Simulation summary

With RPBE//r²SCAN+rVV10, we obtain for the etch step (*O)TiF3 + H2O(g) → *OH + TiF3(OH)(g) (H2O breaking the last Ti-O back bond; once the site has reacted with 2 HF; Ti in place of the reacting Si atom; the site also has a dative bond to *OH) on α-cristobalite SiO2(101) at a single-silanol coverage of 4.9 groups/nm² (simulation cell of 1.63 nm²) (remark: not checked against measurements) an energy change on adsorption of the intact reactant (negative if bound) of -0.27 eV, an energy of the separated products relative to the separated reactants of -0.05 eV, a rxn energy (sep. reactants → sep. products, best site found) of -0.08 eV, a reaction energy ΔEr (free reactants to adsorbed products, desorption excluded) of -0.18 eV and a desorption energy E_des of the volatile product of 0.13 eV.
Calculations on the reaction O-H* + SnBr4 → O-SnBr3* + HBr (first ligand exchange) on (-111) surface of monoclinic HfO2, hydroxylated with 2.3 terminal and 2.3 bridging OH per nm² (in-plane supercell area of 1.31 nm²) with r²SCAN+rVV10 yield a zero-point correction to the activation barrier (from an intermediate) of -0.13 eV, a ΔE_ZPE of the TS, referenced to infinitely separated reactants of -0.04 eV, a ΔE_ZPE for reactant adsorption before reaction of 0.01 eV and a ZPE contribution to ΔE_rxn (separated products relative to separated reactants) of -0.14 eV.
With r2SCAN, we obtain for an O atom (bonded to 2 In and 3 Zn; 3.88 Å from the defect) at an O vacancy holding two H (charge 0; as two H on metals; the missing O was bonded to 2 In and 2 Zn; nearest metals Zn at 1.9 Å, In at 2.2 Å, In at 2.5 Å, Zn at 2.7 Å and Zn at 3.6 Å) in In-Zn-O in the amorphous phase (In:Zn at. ratio 1:5) (remark: not checked against measurements; a learned potential made the glass; with the core hole its sign may differ) an initial-state ΔBE(O 1s) vs. the O mean in the defect-free film of 0.10 eV and an initial-state contribution to the O 1s binding energy shift, referenced to the same atom with no defect present of -0.21 eV.
With rev-vdW-DF2, we obtain for subsurface oxygen occupying an interstitial position in Rh(100) (weakest-bound of 3 O_ads per cell (5.2 nm⁻²) taken to its lowest-energy site with depth between 2.15 and 4.3 Å, the rest remaining O_ads) (remark: this method missed its lab check on pure metals; metastable, as a structure with another adatom moved lies lower) a relative energy (on-surface oxygen taken as zero) of 3.25 eV.
Calculations on ferroelectric orthorhombic (Pca2_1) Hf0.5Zr0.5O2(001) sandwiched between RuAl(110) electrodes under short-circuit conditions (8 cation planes thick, ordered alloy, CsCl-type RuAl strained to fit the film, abrupt single-domain model, polarization counted from cubic fluorite, with 1 O removed for each outermost cation at its top interface, at the top electrode) with LDA on r²SCAN+rVV10 geometries (remark: the same calculation in r2SCAN+rVV10 missed its lab check; a band edge may be pinned at the Fermi level; includes any change in the interface's bonding) yield a change in electron Schottky barrier height on polarization reversal (P away from minus toward the electrode) of 0.93 eV.
Calculations on an N atom (in C6H18N3Ti; bonded to 2 C and Ti; one of 3 alike) of reacted Ti(NMe2)4 (split into C6H18FN3Ti (with F from the slab, with no bond to the surface) and C2H6N (on Si)) on Si(100)-(2×1), with one F on each dimer atom (coverage 0.85 per nm²) with PBEsol ΔSCF on r²SCAN+rVV10 geometries (remark: its lab check passed, but had no case like this; other products may be lower) yield a N 1s core ionization energy (relative to the vacuum level of the surface with no adsorbate, calibrated using one experimental peak) of 403.84 eV.
With r2SCAN, we obtain for an O atom (bonded to 3 In and 1 Zn; 3.41 Å from the defect) at an O vacancy with one H 2.1 Å away (charge -1; as H on metal; the missing O was bonded to 1 Ga and 2 Zn; the metals nearest to the vacant site are Zn at 1.4 Å, Ga at 1.6 Å, Zn at 2.8 Å, Zn at 3.4 Å and Zn at 3.6 Å) in a-InGaZnO4 (remark: not checked against measurements; a learned potential made the glass; metals trap two of the electrons, and in HSE06 such forms are almost never as stable as charge +1; without the cell's charged background, about 0.2 eV higher per unit of positive charge; with the core hole its sign may differ) an initial-state ΔBE(O 1s) vs. the O mean in the defect-free film of -0.03 eV and an initial-state contribution to the O 1s binding energy shift, referenced to the same atom with no defect present of -0.11 eV.
With transition-state theory on r²SCAN+rVV10, we obtain for an isolated Hf adatom on Ag(100) (remark: this method missed its lab check on barriers) a jump rate per path along the easiest diffusion direction at 25 °C of 0.85 s⁻¹, a jump rate per path along the easiest diffusion direction at 100 °C of 260 s⁻¹, a jump rate per path along the easiest diffusion direction at 250 °C of 180000 s⁻¹ and a jump rate per path along the easiest diffusion direction at 400 °C of 6.7e+06 s⁻¹.
With HSE06 on r²SCAN geometries, we obtain for an O atom (bonded to 2 In and 1 Ga at 1.87 to 2.24 Å) in amorphous In-Ga oxide (In:Ga = 3:1) (defect-free, quenched sample 6) (remark: such values missed their lab check; a learned potential made the glass) a ¹⁷O QCC (C_Q) of 4.38 MHz.
Calculations on the reaction 2 NiCp2(g) + 3 AlI3(g) + 13/2 H2(g) → Ni2Al3(s) + 4 CpH(g) + 9 HI(g) with ωB97M(2) with measured sublimation enthalpies and rev-vdW-DF2's formation energy of the solid (remark: the same calculation in ωB97M-V missed its lab check) yield a ΔH_298K for the reaction of 5.89 eV.
Calculations on an ordered monolayer of the sulfonic acid C12H26O3S (R-SO3H → RSO3* + ½ H2, R = dodecyl) on bare Pt(111) surface (packing density 5 molecules/nm², 1 per supercell) with rev-vdW-DF2 (remark: this kind of calculation missed its lab check; such tilts were far too large; includes a rearrangement of the surface) yield an off-normal tilt of the molecular chains of 33 degrees.
Calculations on an O atom (of a hydroxyl; neighbours Ga at 1.89 Å (which has 4 O), In at 2.22 Å (6 O); H at 0.966 Å; 0.97 Å from the defect) at interstitial H (charge +1; as a hydroxyl; nearest metals Ga at 2.5 Å, In at 2.7 Å, In at 3.0 Å, In at 3.3 Å and Zn at 3.5 Å) in amorphous In-Ga-Zn oxide (In:Ga:Zn = 2:1:1) (1 eV broadening, energy scale calibrated to ZnO's measured peak) with LAK with a full core hole on r²SCAN geometries (remark: not checked against measurements; a learned potential made the glass) yield a peak absorption cross section at the oxygen K edge (1st peak out of 2) of 1.81 Mb and a σ_peak (O K-edge, 2nd of 2 peaks) of 0.70 Mb.
Calculations on a shorted MIM capacitor with a wurtzite Al0.67Sc0.33N(0001) dielectric and Mo(110) electrodes (8 cation planes thick, ordered alloy with zigzag chains of the rarer cation, bcc Mo strained to fit the film, single domain, with 1/3 O added for each outermost cation at its top interface, polarized away from the top interface) with r²SCAN+rVV10 (remark: not checked against measurements; an interface reacted) yield a ΔΦBn (top interface, vs. stoichiometric interface) of 0.35 eV.
Calculations on interstitial H in amorphous In-Sn oxide (In:Sn = 5:1) (mean over sites) with HISS + transition-state theory with r²SCAN prefactors (remark: a learned potential made the glass; not checked against measurements; in r2SCAN it would probably ionise first at most sites; a larger cell would probably lower r2SCAN's barrier at some sites) yield a log10 k_hop(100 °C) in s⁻¹, minimum-Ea H migration between metal cations, defect charge -1 of 0.9, a log10 k_hop(250 °C) in s⁻¹, minimum-Ea H migration between metal cations, defect charge -1 of 4.5 and a log10 k_hop(400 °C) in s⁻¹, minimum-Ea H migration between metal cations, defect charge -1 of 6.6.
With B2GP-PLYP-D3(BJ)//ωB97X-D3(BJ), we obtain for the gas-phase dissociation Hf(OMe)4(OMe2) → Hf(OMe)4 + Me2O (remark: not checked against measurements) a D_0 of 0.52 eV.
Calculations on AlH(acac) adsorbed on Al/Ru-terminated RuAl(110) (acac: acetylacetonate) with r²SCAN+rVV10//rev-vdW-DF2 (remark: the same calculation in rev-vdW-DF2 missed its lab check; the slab's lower magnetic state isn't used) yield an E_form using solid Al and CH4, H2O and H2 gases as references of 1.54 eV.
Calculations on the aqueous cleavage of the Si-O bond of Si(OH)3-OSO2OH (a cluster model of SiO2 in sulfuric acid) by H3PO4 with H3O⁺ (with 3 extra water molecules treated explicitly, 1 mol L⁻¹ preassembled etchant, via an associative pathway) with ωB97M-V/C-PCM//B3LYP-D4 (remark: this method missed its lab check) yield a ΔGPC relative to isolated reactants (T = 25 °C) of 14.7 kJ/mol.
Calculations on a C atom (bonded to 3 H and Al) of intact adsorbed AlMe3 on AlN(0001) slab with three F adatoms per four first-layer Al atoms (at a coverage of 1.00/nm²) with PBEsol ΔSCF on r²SCAN+rVV10 geometries (remark: not checked against measurements; the slab has an unscreened polarization field; a bond of the surface opens) yield a ΔBE(C 1s) vs. C bonded to 3 H and Al in AlMe3(g) of -0.18 eV.
With RPBE on rescaled r²SCAN geometries, we obtain for an excess chlorine atom in a-TiSi (single model cell, deepest site, distances to Ti of 2.46, 2.47, 2.51, 2.55, 2.70, 2.83 Å, excluding zero-point vibrations) (remark: not checked against measurements; a site's energy may be too low, if the glass itself settled; a most stable site has a host atom moved to another place, and a lower one may have been missed; a learned potential made the glass) an incorporation energy per atom at the most stable site (Cl2 gas reference) of -0.05 eV.
With RPBE//rev-vdW-DF2, we obtain for CH3CH(CH3)OH adsorbed on Mo(110) precovered with 1.7 C6H6 per nm² (1.75 nm² cell) (remark: the same calculation in rev-vdW-DF2 missed its lab check on clean surfaces) a surface binding energy of the adsorbate, Eb (negative if bound) of 0.25 eV.
Calculations on 2H-MoS2 (P63/mmc) with O on 1% of the S sites (3.7×10²⁰ cm⁻³) (bulk layered crystal, periodic array of neutral dopants, at the undoped r2SCAN+rVV10 lattice, no spin-orbit coupling) with LAK on r²SCAN+rVV10 geometries (remark: not checked against measurements) yield a ΔE_VBM (doped minus undoped, host cores aligned) of 0.011 eV, an unfolded weight at the valence band edge Ev of 99 %, a percentage contribution of oxygen to the valence band maximum (VBM) of 0.5 %, a CBM energy of the doped crystal relative to the pristine CBM, after alignment at the host cores of 0.013 eV, a Bloch spectral weight of the CB edge of 98 % and an O-projected weight of the conduction-band edge of 0.2 %.
With r²SCAN+rVV10, we obtain for an Al atom (in CH3AlCl; bonded to C and Cl, and to 3 O of the surface) of the adsorbed product of the step O-H* + AlMe2Cl → O-AlMeCl* + CH4 on amorphous Ta2O5 with 4.7 OH per nm² (coverage 0.79 per nm²) (remark: one small patch, and a learned potential made the glass; the surface is metastable, as it has a lower form; the product may have lower forms) a r(Al-C) of 1.96 Å, a r(Al-Cl) of 2.21 Å, a shortest adsorbate–surface Al–O distance of 1.90 Å, a maximum Al–O bond distance to the substrate of 1.97 Å and a height z (z = 0 at the top heavy atom of the adsorbate-free surface) of 0.0 Å.
With r²SCAN ΔSCF, we obtain for a Zn atom (neighbours O at 1.86, 1.99 and 2.07 Å; H at 1.67 Å; nearest metal Zn at 2.56 Å; 1.67 Å from the defect) at an O vacancy holding two H (charge 0; as two H on metals; the missing O was bonded to 1 Ga and 3 Zn; nearest metals Zn at 2.0 Å, Ga at 2.2 Å, Zn at 2.3 Å, Zn at 2.3 Å and Ga at 3.3 Å) in Ga-Zn-O in the amorphous phase (Ga:Zn at. ratio 1:2) (remark: not checked against measurements; a learned potential made the glass) a ΔBE(Zn 2p) relative to the Zn mean in the defect-free film of 0.44 eV.
Calculations on a cluster of 5 tantalum atoms on adsorbate-free CoSi2(111) whose surface is a Si-Co-Si trilayer (most stable of the structures adsorbed flat) with r²SCAN+rVV10 yield a closest Ta···Ta contact within the cluster of 2.81 Å, a minimum distance to surface Si atoms of 2.46 Å, a Q_Bader of the cluster of 3.88 e, a net Hirshfeld spin moment of the cluster of 0.9 μB and a cluster–support adhesion energy, E_adh (gas-phase cluster fixed in the adsorbed geometry as reference, positive for binding) of 26.33 eV.
With r2SCAN, we obtain for interstitial N in zinc-blende GaAs (F-43m) (charge +1, Cs symmetry, local vibrational mode: the 2nd highest of 3) (remark: the structure may be metastable in r2SCAN) a mode kinetic energy fraction on the defect N of 0.90, a kinetic energy distribution (KED) fraction for the more strongly contributing of 2 As atoms located 1.90 Å from the defect N of 0.05, a fraction of the mode's kinetic energy on an As atom 1.90 Å from the defect's N (smaller fraction of 2 such atoms) of 0.05 and an angle of the mode eigenvector to a ⟨110⟩ axis at the defect's nitrogen atom of 0 degrees.
Calculations on the surface reaction BF* + H* → HF* + B* on the Ir(100) surface with RPBE//rev-vdW-DF2 (remark: not checked against measurements) yield a reaction energy with each species adsorbed separately of 1.49 eV.
Calculations on an O atom (bonded to 2 In and 2 Zn; 2.86 Å from the defect) at an O vacancy holding one H (charge +1; as H on metal; the missing O was bonded to 1 In and 2 Zn; nearest metals Zn at 1.8 Å, Zn at 1.9 Å, In at 2.0 Å, In at 3.2 Å and In at 3.7 Å) in In-Zn-O in the amorphous phase (In:Zn at. ratio 5:1) with HSE06 on r²SCAN geometries (remark: such values missed their lab check; a learned potential made the glass) yield a ¹⁷O QCC (C_Q) of 3.00 MHz.
With binary-encounter-Bethe (BEB) theory on G0W0 levels//ωB97X-D3(BJ), we obtain for gaseous TaI (name: tantalum monoiodide) (remark: not checked against measurements; a ground state's spin is unsure) a k_ion (Maxwellian electrons, kBT = 2 eV) of 1.8e-15 m³/s, a k_ion (Maxwellian electrons, kBT = 3 eV) of 9.3e-15 m³/s, a k_ion (Maxwellian electrons, kBT = 5 eV) of 4e-14 m³/s and a k_ion (Maxwellian electrons, kBT = 10 eV) of 1.4e-13 m³/s.
Calculations on an O atom (bonded to 2 In and 2 Zn at 1.96 to 2.24 Å) in In-Zn-O in the amorphous phase (In:Zn at. ratio 1:2) (pristine, quenched model 3) with HSE06 on r²SCAN geometries (remark: such values missed their lab check; a learned potential made the glass) yield a ¹⁷O QCC (C_Q) of 2.90 MHz.
Calculations on Ge_Hf in a-Hf41Si11N48 (site-averaged) with r2SCAN (remark: not checked against measurements; a learned potential made the glass) yield an E_f of the substitutional defect relative to bulk Ge and bulk Hf of 3.82 eV.
Calculations on a Ga atom (neighbours O at 1.84, 1.87 and 1.87 Å; H at 1.67 Å; nearest metal Ga at 2.98 Å; 1.67 Å from the defect) at an O vacancy holding one H (charge +1; as H on metal; the missing O was bonded to 3 Ga; nearest metals Ga at 1.7 Å, Ga at 2.0 Å, Ga at 2.3 Å, Ga at 3.3 Å and In at 3.5 Å) in amorphous In-Ga oxide (In:Ga = 1:1) with r²SCAN ΔSCF (remark: not checked against measurements; a learned potential made the glass; without the cell's charged background, about 0.2 eV higher per unit of positive charge) yield a ΔBE(Ga 2p) relative to the Ga mean in the defect-free film of 0.20 eV.
With HSE06, we obtain for interstitial Pd in Bi3SbTe6 (R-3m) (an ordered alloy) (remark: a lower state may be missing; a further charge may be stable; this method missed its lab check) a sole stable charge state of 0.00 e.